DFT results

O interstitial in an W(110)/amorphous HfO<sub>2</sub>/W(110) stack, 1.2 Å from the outermost atomic plane of the electrode at interface 1, 8.8×10¹³ cm⁻² | LAK (remark: one site in one model; includes a wider rearrangement of the stack; not checked against measurements) | defect formation energy, E<sub>F</sub> set by the metal electrode, μ from the total energy of the O<sub>2</sub> molecule: -4.30 eV
the gas-phase dissociative ionization e⁻ + GeMeEt → GeEt⁺ + CH3 + 2 e⁻ | r²SCAN-D4//ωB97X-D3(BJ) (remark: not checked against measurements) | thermodynamic energy threshold E<sub>thr</sub> at 0 K: 9.43 eV